* Cl6CsKTe [No. 216]: revPBE+D3 B_0 19 GPa
* CdSe3TeZn3 [No. 25]: Stillinger-Weber (force field) volume 25.4 Å³/atom